DFT results

| formula | functional | remark | result |
|---|---|---|---|
| glassy Si16Sb10Te57Se17 | r²SCAN with HSE06's shift | a learned potential made the glass | refractive index n at λ = 1550 nm 3.510 |
| glassy Ge28In18Se54 | r²SCAN+rVV10 | a learned potential made the glass; this method failed its lab check; its conductivities tend to be low | Allen–Feldman (AF) thermal conductivity at T = 300 K 0.204 W/mK; Dth at 300 K 0.139 mm²/s |